Within r2SCAN+rVV10, a lone N atom on free-standing monolayer h-BN with one B vacancy whose 3 bordering atoms are exchanged for O (remark: not checked against measurements) is found to have a further energy gain over its best ordinary site (at a site where it displaces an atom of the sheet, at coarser settings) of 0.56 eV.
Within PBEsol on HSE06 geometries, a pair made of a hydrogen interstitial and a missing indium atom in zinc blende InP (charge -1, spin 1/2, about Cs symmetry, nucleus: P with 3 In at 2.56 Å, with the most spin) is found to have a Voronoi atomic spin population ρ of 0.550 electrons.